Calculated properties

4H-SiC (P63mc, No. 186), substitutional Au impurity at the Si site, Wyckoff position 2b, coordinated by 4 C at an average distance of 1.89 Å, chemical potentials referenced to the elemental phases (Δμ_i = 0) by rev-vdW-DF2 with HSE06 band edges (remark: not checked against measurements) -> midgap formation energy 6.45 eV, favoured charge state with the Fermi energy at the middle of the band gap 0.00 e
HfCl4 adsorbed on Ru(0001)-(2×2)-O with 0.25 ML O in hcp hollows, molecularly adsorbed at 0.99 per nm² by vdW-DF2 -> shortest adsorbate–surface Hf–O distance 2.10 Å
surface decomposition of PF2* to PF* + F* on the Si termination of tetragonal-phase MoSi2(112) by harmonic transition-state theory on optB88-vdW//rev-vdW-DF2 (remark: the same calculation in rev-vdW-DF2 missed its lab check on barriers) -> log10 k_f(200 °C) in s⁻¹ 5.0, log10 k_f(300 °C) in s⁻¹ 6.3, log10 k_f(400 °C) in s⁻¹ 7.2, 300 °C reverse rate constant per site at unit coverages, log10(k/s⁻¹) -5.6
gaseous TaCl5, 10 Pa in 100 Pa of N2 by ωB97M-V//PBE0-D3(BJ) (remark: not checked against measurements) -> log10 of the equilibrium monomer fraction at 100 °C, per formula unit 0.0, log10 of the equilibrium monomer fraction at 200 °C, per formula unit 0.0, log10 of the equilibrium monomer fraction at 300 °C, per formula unit 0.0, log10 of the equilibrium monomer fraction at 400 °C, per formula unit 0.0
gaseous CBr2I2, name: dibromodiiodomethane by ωB97M-V//ωB97X-D3(BJ) -> VIE 9.30 eV
H2O on an otherwise clean Re(0001) surface, molecularly adsorbed at 0.95 per nm² by r2SCAN+rVV10 -> net charge of the adsorbed species by Bader partitioning 0.02 e, change in surface work function due to the adsorbate -0.52 eV
(2×1) Si(001) with H termination everywhere else, band of the antisymmetric Si-H stretch of SiH3 bonded to Ge (2 modes per cell) at the reacting site after the step SiH4(g) → SiH3* + H* (at the two atoms of one dimer (bare Ge and bare Ge)), simulation cell of 2.4 nm² by r2SCAN+rVV10 (remark: not checked against measurements; this method's intensities are noisy on Si and Ge, and weak ones by twofold or more; the product may have lower forms) -> integrated IR absorption intensity per cell, polarised along the surface normal 5.1 km/mol
a-InGaZnO4 at a low density of 5.24 g/cm³, O atom (neighbours Ga at 1.87 Å (which has 4 O), Zn at 1.89 Å (4 O), In at 2.12 Å (5 O)), quenched structure 1, no defects, broadening of 1 eV, energy axis shifted so the ZnO peak matches experiment by r2SCAN with half a core hole (remark: such values missed their lab check; a learned potential made the glass) -> O K-edge absorption onset at a cross section of 0.25 Mb 531.79 eV, center of gravity of the O K-edge absorption from 528 to 548 eV 538.96 eV, 1st peak energy in O K-XANES (of 3 peaks) 533.7 eV, O K-edge absorption peak energy (2nd of 3 peaks) 538.7 eV, photon energy at the 3rd of 3 O K-edge absorption maxima 545.5 eV
c-In2O3, substitutional Mo impurity at the In site, In site with O coordination number 6 and average bond distance 2.19 Å, supercell moment 1 μB for charge +2, 2 μB for charge +1, metastable atomic arrangement for charge +2 by DFT (r2SCAN) (remark: such energies were too low in their lab check) -> vertical defect-to-conduction-band transition energy, initial charge +1 0.86 eV
Ti_2 on clean ZrN(100), minimum-energy configuration found, non-reacted with the surface by DFT (PBEsol) (remark: the same calculation in r2SCAN+rVV10 missed its lab check) -> binding energy per atom relative to isolated adatoms (positive = bound) 0.63 eV, binding energy of one atom to the rest of the adsorbed cluster, relative to an isolated adatom (positive if bound) 1.26 eV, formation energy per atom relative to the bulk metal 1.34 eV, cohesive energy per atom of the adsorbed cluster, including its bonding to the surface, vs. free atoms (positive = bound) 4.48 eV
gaseous Cu(NMe2)2, name: bis(dimethylamido)copper by B2GP-PLYP-D3(BJ)//ωB97X-D3(BJ) (remark: not checked against measurements; the double hybrid and the other functionals disagree; a ground state's spin is unsure) -> adiabatic ionization energy 5.73 eV
clean Cu(111), C atom (bonded to O and Co, and to Cu of the surface; one of 2 alike) of intact adsorbed CoCp(CO)2, adsorbed at a surface density of 1.14 × 10¹⁴ per cm² by RPBE ΔSCF on r2SCAN+rVV10 geometries (remark: its lab check passed, but had no case like this) -> binding energy E_b of the carbon 1s level with respect to the Fermi energy after calibration to one experimental line 285.83 eV
(-111)-oriented monoclinic HfO2 after surface hydroxylation (2.3 × 10¹⁴ terminal and 2.3 × 10¹⁴ bridging OH groups/cm²), C atom (in C5H6HfO; bonded to H, 2 C and Hf; one of 5 alike) of the adsorbed product of the step (O)2Hf(C5H5)(NMe2)* + H2O → (O)2Hf(C5H5)(OH)* + HNMe2 (earlier: HfCp(NMe2)3 binds at O-H and loses NMe2 as HNMe2, then the grafted group loses NMe2 as HNMe2 to another O-H), adsorbed at a surface density of 0.76 × 10¹⁴ per cm² by r2SCAN ΔSCF on r2SCAN+rVV10 geometries (remark: its lab check passed, but had no case like this; the product may have lower forms) -> carbon 1s ionisation energy referred to the adsorbate-free surface's vacuum level after calibration against a single measured line 289.74 eV
gaseous AlEt2Cl, name: chlorodiethylaluminium by binary-encounter-Bethe (BEB) theory on Hartree-Fock orbitals with an ωB97M-V threshold (remark: not checked against measurements) -> electron collisional ionisation rate coefficient in a Maxwellian plasma with kT_e = 2 eV 3.5e-16 m³/s, electron collisional ionisation rate coefficient in a Maxwellian plasma with kT_e = 3 eV 3.1e-15 m³/s, electron collisional ionisation rate coefficient in a Maxwellian plasma with kT_e = 5 eV 2.2e-14 m³/s, electron collisional ionisation rate coefficient in a Maxwellian plasma with kT_e = 10 eV 1.2e-13 m³/s
fcc Ca (Fm-3m) by r2SCAN + Boltzmann transport -> ρ_ph(295 K) 6.03 uOhm cm, ρ_ph(373 K) 7.61 uOhm cm, ρ_ph(673 K) 13.3 uOhm cm
bare Ir(111), N atom (in FN; bonded to F, and to Ir of the surface) of reacted NF3 (split into FN (on Ir) and 2 × F (on Ir)), coverage 0.98 per nm² by r2SCAN+rVV10 (remark: other products may be lower) -> N-F bond distance 1.40 Å, length of the N-Ir bond to the substrate 1.79 Å, vertical offset Δz from the highest non-H atom of the pre-adsorption surface 2.1 Å
gaseous IrOF2⁻, triplet, anion of: difluorooxoiridium by PBE0-D3(BJ)//ωB97X-D3(BJ) (remark: the singlet is spin-contaminated, so the true gap may differ much) -> electronic energy difference (singlet minus triplet) 0.17 eV
one Li atom on free-standing monolayer 1T-PtS2 with one S vacancy in the upper face by RPBE on r2SCAN+rVV10 geometries (remark: the same calculation in r2SCAN+rVV10 missed its lab check) -> binding energy at the most stable site, relative to the free atom (positive = bound) 2.51 eV, relative energy of the permeation transition state (reference: isolated atom) -0.49 eV, ΔE at the most stable site, relative to an adatom on the defect-free sheet -0.67 eV, energy of the penetration transition state referenced to the adatom on the pristine sheet 1.35 eV
amorphous SiO2 film surface with an areal OH density of 4.1/nm², reaction [C5H9O2]* + HfCp(NMe2)3 → NMe2* + [C5H9O2]Hf(C5H5)(NMe2)2 (HfCp(NMe2)3 = (cyclopentadienyl)tris(dimethylamido)hafnium) at a full inhibitor layer of pivalic acid (bound by tBuCOOH + OH* → C5H9O2* + H2O; 2.8 per nm²), surface cell area 1.45 nm², p = 10 Pa by transition-state theory on optB88-vdW//r2SCAN+rVV10 (remark: not checked against measurements; a spectator ligand has slipped on or left its metal; one patch of a glass that a learned potential made; the slab has a lower form; with estimated vibrations) -> base-10 logarithm of the unimolecular rate constant from the adsorbed state in s⁻¹ at 250 °C -14.0
an N dangling bond (backed by two Si) near the interface of Si3N4 on the polar faces of Al0.25Ga0.75N, 5.5 Å into the amorphous Si3N4 from interface 1, the metal face, (0001), of Al0.25Ga0.75N against Si3N4, total charge 0, reaction: N• + H2 → N-H + H by HISS (remark: one path at one site in one model; an end point may not be fully relaxed; more than one step, with one saddle converged; the path dips below its end; not checked against measurements) -> reverse barrier 1.17 eV
amorphous phase of In-Ga-Zn-O with 5:1:6 cation stoichiometry, Zn atom (bonded to 4 O; to 5 O without the defect; 3.99 Å from the defect) at interstitial H (charge -1; as H on metal; nearest metals Zn at 1.9 Å, In at 2.0 Å, In at 2.2 Å, Zn at 3.2 Å and Ga at 3.3 Å) by HSE06 on r2SCAN geometries (remark: such values missed their lab check; a learned potential made the glass; usually not the lowest form at this charge) -> ⁶⁷Zn quadrupolar coupling constant C_Q -23.8 MHz
β-Si3N4(10-10) with 6.8 HF/nm² adsorbed on the bare surface, cell area 1.32 nm² by r2SCAN+rVV10 (remark: a rebuilt layer, which a real surface needn't reach; from a provisional projection) -> mean F-Si ICOHP for added F bonded to 1 Si -8.77 eV, ⟨ICOBI⟩(F–Si), added F, CN_Si = 1 0.65
Ru6 on S-deficient monolayer MoS2 (freestanding, one S vacancy per 16 top S sites), minimum-energy configuration found, non-reacted with the surface by rev-vdW-DF2 (remark: the same calculation in r2SCAN+rVV10 missed its lab check) -> formation energy per atom relative to the bulk metal 2.10 eV, cohesive energy per atom of the adsorbed cluster, including its bonding to the surface, vs. free atoms (positive = bound) 5.06 eV
Br⁻ production by DEA to gas-phase InCl2Br with InCl2 as the neutral fragment by PBE0-D3(BJ)//ωB97X-D3(BJ) (remark: not checked against measurements) -> reaction threshold energy from thermochemistry at 0 K -0.13 eV